Computed values

crystal; symmetry; case; functional; remark; result
PtZnLa₂O₆; P2₁/c; Mg_{La}; r2SCAN with HSE06 band edges; further charges may be stable; "number of unpaired electrons (q = 0) 1; number of unpaired electrons (q = -1) 0.00"
Ca₅Ge₃O₁₁; P1̄; (001) facet, outermost layer half a plane of Ca, subsurface O, from the bulk band edges; r2SCAN; -; EA -0.09 eV
A15 V₃As; -; (211) facet, outermost layer V, subsurface VAs; r2SCAN; -; work function 3.91 eV
Hf₇Ca₂O₁₆; R3̄; (0001) facet, outermost layer 3 O, subsurface 3 Hf; r2SCAN; -; "height of occupied surface states above the valence-band maximum (VBM) 0.24 eV; scalar surface stress ½ Tr f (positive if tensile) 5.7 N/m"